Computed values

r2SCAN predicts that CdTe(001) covered by Pb has a γ_int of 0.30 J/m2.
r2SCAN predicts that Ga₂AsP(110) covered by BeCu has a γ_int of 1.38 J/m2.
r2SCAN predicts that InGaP₂(001) covered by NbB has a γ_int of 1.17 J/m2.
r2SCAN predicts that β-Ga₂O₃(001) covered by Zr₂Ni has a γ_int of -3.31 J/m2.
r2SCAN predicts that β-Ga₂O₃(001) covered by Sc₃In has a γ_int of -4.51 J/m2.
r2SCAN predicts that InAlP₂(001) covered by WRh₃ has a γ_int of 0.15 J/m2.
r2SCAN gives SiGe(001) covered by Au a γ_int of 0.44 J/m2.
r2SCAN predicts that β-Ga₂O₃(001) covered by ScNi has a γ_int of -3.58 J/m2.
r2SCAN predicts that ZnO(0001̄) covered by MoNi₄ has a γ_int of 2.15 J/m2.
r2SCAN predicts that Si(110) covered by PtSi, with interfacial Au has a γ_int of 0.70 J/m2.
r2SCAN gives Cd₂SeTe(001) covered by TiC a γ_int of 0.67 J/m2.
r2SCAN gives TiSi2 on CdSe(0001) a γ_int of 0.72 J/m2.
r2SCAN predicts that 3C-SiC(001) covered by VRh₃ has a γ_int of 1.22 J/m2.
r2SCAN gives 3C-SiC(001) covered by ScGa₃ a γ_int of 1.71 J/m2.
r2SCAN predicts that SiGe(001) covered by Pt₃Sn has a γ_int of -0.74 J/m2.
r2SCAN predicts that CdS(0001̄) covered by TiCu₂Al has a γ_int of -0.06 J/m2.
r2SCAN predicts that BAs(110) covered by CaAu₅ has a γ_int of 0.66 J/m2.
r2SCAN predicts that AlN(0001) covered by ScIr has a γ_int of 1.96 J/m2.
r2SCAN gives GaP(110) covered by Ba a γ_int of -1.88 J/m2.
r2SCAN predicts that β-Ga₂O₃(2̄01) covered by Rh has a γ_int of 2.28 J/m2.
r2SCAN predicts that c-BN(110) covered by TiGa₃ has a γ_int of 3.37 J/m2.
r2SCAN predicts that H-terminated diamond(001) covered by Mg has a γ_int of 0.79 J/m2.
r2SCAN gives Si(001) covered by Ta₂Si, with interfacial Ga a γ_int of 1.40 J/m2.
r2SCAN gives O-terminated diamond(001) covered by PtAl₂ a γ_int of -2.68 J/m2.
r2SCAN gives β-Ga₂O₃(001) covered by Ta₅B₆ a γ_int of 1.55 J/m2.
r2SCAN predicts that Ge(110) covered by La has a γ_int of -4.13 J/m2.
r2SCAN predicts that AlGaN₂(0001) covered by NbB₂ has a γ_int of 0.33 J/m2.
r2SCAN predicts that c-BN(001) covered by VB₂ has a γ_int of 4.31 J/m2.
r2SCAN gives 6H-SiC(0001̄) covered by CaSi a γ_int of 1.84 J/m2.
r2SCAN predicts that La5Si3 on Si(111), with segregated Te has a γ_int of -0.55 J/m2.
r2SCAN gives LaSe on 3C-SiC(110) a γ_int of 2.26 J/m2.
r2SCAN gives InAlAs₂(110) covered by Mo₃Si a γ_int of 1.66 J/m2.